crystal	space group	system	method	result
TaRuIrCo	Pmmm	-	TPSS	density of states within about 0.2 eV of the Fermi level 0.813 states/eV per atom; mean Fermi velocity 3.942 10⁵ m/s
ZrCrN2	P4/mmm	+1.5% biaxial strain in the (001) plane	LDA	density of states within about 0.2 eV of the Fermi level 0.360 states/eV per atom; mean Fermi velocity 5.669 10⁵ m/s; spin polarisation near the Fermi level 25.41 %; largest spin moment on one atom 2.897 μB; energy relative to the unstrained cell 8.890 meV/atom; mean in-plane stress, positive in tension 8.720 GPa
tetragonal ordered Zr₀.₄Ti₀.₆N	I4/mmm	-	PBE	density of states within about 0.2 eV of the Fermi level 0.433 states/eV per atom
orthorhombic PdRu₃Si₄	Amm2	lattice fixed to that of PdNi₃Si₄	PBE	density of states within about 0.2 eV of the Fermi level 0.650 states/eV per atom
Ba2PbGeO6	P4/mmm	on the lattice of Ba2PbSnO6	r²SCAN+rVV10	density of states within about 0.2 eV of the Fermi level 0.381 states/eV per atom
hexagonal tungsten mononitride (WN)	P6₃mc	wurtzite-type initial configuration	PBEsol	density of states within about 0.2 eV of the Fermi level 0.672 states/eV per atom; mean Fermi velocity 4.031 10⁵ m/s; energy relative to the P63mc structure 185.3 meV/atom
tetragonal AgIn	P4/mmm	biaxial ε_∥ = +2.4%, (001) plane	PBE	density of states within about 0.2 eV of the Fermi level 0.373 states/eV per atom; mean Fermi velocity 11.65 10⁵ m/s; mean in-plane stress, positive in tension 1.219 GPa
monoclinic PdNiIn₂	P2₁/m	-	LDA	density of states within about 0.2 eV of the Fermi level 0.472 states/eV per atom